First-principles data

1. LuHCl (space group R-3m, No. 166): r2SCAN (remark: without dispersion, so weakly bound layers or chains may lie too far apart) a_hex 3.627 angstrom, c-axis length of the hexagonal unit cell 27.769 angstrom
2. sinoite (disilicon dinitride oxide), Fe-on-Si substitution (FeSi), charge -1, spin 5/2, about C1 symmetry: r2SCAN on HSE06 geometries combined contribution of all iron atoms to the net spin magnetisation 4.03 electrons, combined contribution of all nitrogen atoms to the net spin magnetisation 0.63 electrons, combined contribution of all oxygen atoms to the net spin magnetisation 0.22 electrons, combined contribution of all silicon atoms to the net spin magnetisation 0.12 electrons
3. indium gallium zinc oxide (ZnInGaO4) (space group R3m, No. 160), Sb-on-In substitution (SbIn), ordered model, charge +2, no free-carrier scattering, averaged over directions: r2SCAN + T-matrix and Boltzmann transport (remark: this method missed its lab check on dopants that give free carriers; the defect's scattering is probably a little low; the real, disordered material conducts heat much less well) n_defect for a 10% reduction in κL at 300 K 1.1e+20 per cm³
4. gas-phase reaction cyclo[C(CH2CH3)CH2CH2CHCHCH] → cyclo[C(CH2)CH2CH2CHCHCH] + CH3: a collision-limit estimate on ωB97M-V//PBE0-D3(BJ) with Lindemann falloff (remark: not checked against measurements) log10 of an upper bound on the rate constant in s⁻¹ at 300 °C, in 100 Pa of N2 -7.4
5. HfO2 in the tetragonal P42/nmc phase with 12.5% lutetium and 12.5% niobium substitution on the cation sublattice, stress-free, one quasi-random Hf24Lu4Nb4O64 cell: r2SCAN+rVV10 (remark: this method missed its lab check) energy referenced to the polar Pca21 structure 26.7 meV per formula unit
6. ferroelectric orthorhombic hafnium oxide, interstitial Mg (Mg_i) diffusion, path: the lowest for long-range travel along one line, charge +2: PBEsol (remark: not checked against measurements) migration energy barrier 2.23 eV, migration volume (positive if pressure raises the barrier) -1.0 Å³, strain derivative of the migration barrier for biaxial strain in the (001) plane (tensile positive) 20 meV/%, strain coefficient of the migration energy under uniaxial tension along [100] -9 meV/%
7. gas-phase dissociation Mg(EtCp)2⁻ → Mg(EtCp)⁻ + EtCp: ωB97M-V//ωB97X-D3(BJ) (remark: not checked against measurements; the ion is at best metastable) reaction energy for dissociation at 0 K 1.98 eV
8. the gas-phase reaction SiMe3(SiCl3) → SiMe3 + SiCl3: a collision-limit estimate on ωB97M(2)//PBE0-D3(BJ) (remark: not checked against measurements) upper bound on log10(k∞/s⁻¹) at 200 °C -19.3, upper bound on log10(k∞/s⁻¹) at 300 °C -12.5, upper bound on log10(k∞/s⁻¹) at 400 °C -7.7
9. gas-phase electron-impact dissociative ionization MoCl3Br2 + e⁻ → Cl⁺ + MoCl2Br2 + 2e⁻: B2GP-PLYP-D3(BJ)//ωB97X-D3(BJ) (remark: not checked against measurements) thermochemical reaction threshold ΔE(0 K) 14.93 eV
10. bare W(110) surface, reaction Mo(NtBu)2(NMe2)2 → Mo(NtBu)2(NMe2)* + NMe2* (Mo(NtBu)2(NMe2)2 = bis(tert-butylimido)bis(dimethylamido)molybdenum) at a full inhibitor layer of 3-hexyne (bound by hexyne → C6H9* + ½ H2; 3.4 per nm²), 1.48 nm² cell: r2SCAN+rVV10 length of the reacting Mo–N bond in the transition-state structure 2.95 angstrom, length of the reacting N–W bond in the transition-state structure 2.26 angstrom
11. a-In–Ga–Zn–O with cation ratio In:Ga:Zn = 4:2:3, O atom (bonded to 1 In and 2 Ga; 3.28 Å from the defect) at interstitial H (charge -1; as a hydroxyl; nearest metals Zn at 2.5 Å, Zn at 2.5 Å, In at 2.6 Å, In at 2.9 Å and In at 3.0 Å): HSE06 on r2SCAN geometries (remark: such values missed their lab check; a learned potential made the glass; it may ionize in a larger cell; metals trap two of the electrons, and in HSE06 such forms are almost never as stable as charge +1) NQCC C_Q for ¹⁷O 5.18 MHz
12. V_O–H complex near the a-Al2O3/a-InGa3Zn2O8 interface, 2.6 Å into the amorphous InGa3Zn2O8 from interface 1: HISS (remark: one site in one model; one charge is only metastable; the glass itself may hold the carrier; the passivant doesn't stay bonded at the defect; includes a wider rearrangement of the stack; the same calculation in HSE06 missed its lab check) (+3/+2) charge transition level above the VBM of amorphous InGa3Zn2O8 4.16 eV
13. the gas-phase reaction Se(NHtBu)2 → Se(NHtBu) + NHtBu: PBE0-D3(BJ) Se-N bond distance to the departing ligand in the reactant complex 1.829 angstrom, total WMBO to the leaving ligand 0.95, relaxed force constant of the dissociating bond 269 N/m, Q_Bader(L), L = leaving ligand, reactant geometry -0.37 e, De (frozen fragment geometries) 228 kJ/mol
14. the gas-phase dissociative ionization e⁻ + AuCl(C2H4) → Au(C2H4) + Cl⁺ + 2 e⁻: B2GP-PLYP-D3(BJ)//ωB97X-D3(BJ) (remark: not checked against measurements) thermochemical reaction threshold ΔE(0 K) 17.36 eV
15. Si dangling bond (three O back bonds) near the SiO2/Si(001) interface (model 2), 2.6 Å into the amorphous SiO2 from interface 1, total charge 0, reaction: Si-H + NH3 → Si-NH2 + H2: HISS + transition-state theory with a kT/h prefactor (remark: one path at one site in one model; an end point may not be fully relaxed; more than one step, with one saddle converged; not checked against measurements) decadic logarithm of the forward rate constant in 1/s, corrected for zero-point energy, at 125 °C -13.2, decadic logarithm of the forward rate constant in 1/s, corrected for zero-point energy, at 400 °C -2.3, log10 of the reverse-reaction rate per second with zero-point vibrational energy correction, 125 °C -19.0, log10 of the reverse-reaction rate per second with zero-point vibrational energy correction, 400 °C -5.8
16. h-BN-like AlN with 4.17% La substitution on the cation sublattice, layers constrained to be planar, stress-free, one quasi-random Al46La2N48 cell: HSE06 on r2SCAN+rVV10 geometries (remark: this method missed its lab check) calculated VBM–CBM gap (counting any defect levels) 4.13 eV
17. Nb solute at the Σ13 (431)/[-111] symmetrical tilt grain boundary of bcc Mo, one solute atom per 1.01 nm²: PBEsol (remark: the same calculation in r2SCAN missed its lab check) impurity segregation energy from substitutional solution in bulk molybdenum, energetically most favourable site (negative if bound) -0.28 eV
18. I41/amd TiO2 (anatase) as a freestanding (110) slab 12 cation layers thick, with 1 H2O taken up on each face per 25 Å² cell: HSE06 on r2SCAN+rVV10 geometries (remark: not checked against measurements; sensitive to the arrangement of H; the k-mesh can miss a band edge) average bulk-based EA of the two surfaces 5.02 eV
19. β-silicon nitride, Zn-on-Si substitution (ZnSi), in its lowest form at each charge: HSE06 (remark: the supercell may bias an open shell's anisotropy; not checked against measurements) lowest principal value of the elastic dipole tensor for q = -1, EF = E_VBM (positive = expansive) 11.5 eV, second-largest principal value of the elastic dipole tensor Pij at q = -1 with the Fermi level at the valence band edge (positive sign for expansion) 13.4 eV, highest elastic dipole principal value for the defect with charge -1, Fermi level at the top of the valence band (expansion positive) 18.6 eV
20. carbon (C) (space group Fd-3m, No. 227), migration of the B_C–V_C pair, path: the lowest for long-range travel, charge -2: r2SCAN (remark: the pair may not be bound; this method missed its lab check) migration volume (positive if pressure raises the barrier) -0.3 Å³, strain derivative of the migration barrier for biaxial strain in the (001) plane (tensile positive), minimum over orientations -8 meV/%, dE_m/dε for in-plane biaxial strain, (001) plane (ε > 0 in tension, max. over orientations) 54 meV/%, smallest signed change in migration barrier per unit tensile strain over all orientations, uniaxial stress along [110] -148 meV/%, highest change in migration barrier per unit tensile strain over all orientations, uniaxial stress along [110] 141 meV/%
21. WCl5⁻ + CF3⁺ ion-pair channel of gas-phase W(CF3)Cl5 under electron impact: ωB97M-V//ωB97X-D3(BJ) (remark: not checked against measurements; far from the other functionals) thermochemical reaction threshold ΔE(0 K) 6.15 eV
22. GeSi3 (space group P-4m2, No. 115), Gd-on-Si substitution (GdSi), an ordered alloy, on the 2g site with 2 Si + 2 Ge neighbours at a mean 2.38 Å: DD-RSH-CAM (remark: a charge may not be stable; unreliable, as a larger cell changes the relaxation energy greatly; this method missed its lab check on levels) lattice reorganization energy λ (e⁻ capture, initial q = 0) 0.41 eV, average phonon energy ⟨ħω⟩ for electron trapping at a defect of charge 0 14 meV
23. t-Hf0.5Zr0.5O2 (001) slab in vacuum (P42/nmc, 6 cation layers), indexed on a 3.6 × 3.6 × 5.2 Å cell, Hf and Zr in alternate planes, at -3% biaxial strain, bare: HSE06 on r2SCAN+rVV10 geometries (remark: this method missed its lab check; the k-mesh can miss a band edge) ionisation potential from the bulk valence band maximum averaged over the two faces 8.93 eV
24. gas-phase reaction GaMe2(NEtMe) → GaMe2 + NEtMe: ωB97M-V//PBE0-D3(BJ) (remark: not checked against measurements) bond dissociation enthalpy at 298 K 330.3 kJ/mol, free energy change ΔG for the reaction at 298 K, 1 bar 274 kJ/mol, free energy change ΔG for the reaction at 500 K, 1 bar 236 kJ/mol, free energy change ΔG for the reaction at 700 K, 1 bar 198 kJ/mol